With PET-MAD-S 1.6 (machine-learned potential), we obtain for SrInGa intermetallic [P3m1] (remark: doubtful: it relaxed to a cell whose proportions differ from the given one's by over 8%) a mean atomic volume of 28.7 Å³/atom.

Calculations on MgCdSc8Zr2 intermetallic [I4/mmm] with PET-MAD-S 1.6 (machine-learned potential) yield a mean atomic volume of 24.0 Å³/atom.